Calculated properties

Compound & Space group & Case & Functional & Surface energy [J/m2] \\
\hline
rhombohedral Sc2GeSe & R-3m, no. 166 & (10-14) face & r2SCAN & 0.73 \\
Ca3GeO & Pnma & (100) surface & r2SCAN & 0.83 \\
monoclinic SnZnCu2Te2Se2 & C2, no. 5 & (13-1) face & r2SCAN+rVV10 & 0.53 \\
hexagonal Pb3ZnLa5 & P63/mcm, no. 193 & (11-22) face & r2SCAN & 0.82 \\
rhombohedral Al2AgPr & R-3m, no. 166 & (10-11) face & r2SCAN & 1.21 \\
Sr2Fe3O8 & P-1 & (122) surface & r2SCAN & 0.67 \\
tetragonal CuBaSF & P4/nmm, no. 129 & (102) face & r2SCAN & 0.47 \\
Tb2SeS & R3m & (02-21) surface & r2SCAN & 1.13 \\